fluorinated m-HfO2(-111), F areal density 18.3 × 10¹⁴ cm⁻², reaction Hf(OCH3)* + 3 F* → Hf vacancy + HfF3(OCH3)(g) at a top Hf atom (originally bonded to 6 F; already out on the surface, 6.3 Å from its lattice site), rebuilt surface geometry, in-plane cell area 1.31 nm² by rev-vdW-DF2//r2SCAN+rVV10 (remark: not checked against measurements; includes a rearrangement of the surface; the surface has many rebuilt forms, and lower ones may exist; the surface is metastable, as it has a lower form) -> E_des of the etch product 2.11 eV